Compound; Symmetry; Case; Functional; net magnetic moment μ [Bohr magnetons per atom]
Zr₄VCN₄(110) surface; #107; 9.0 Å slab; HSE; 0.2